Calculated properties

DFT (PBE) gives LaBaAlTiO6 (F-43m) (remark: without LO-TO splitting) a highest optical phonon frequency at Γ of 740 cm⁻¹.

DFT (PBE) predicts that Ag3CuBr4 (R-3m) (remark: without LO-TO splitting) has a highest optical phonon frequency at Γ of 130 cm⁻¹.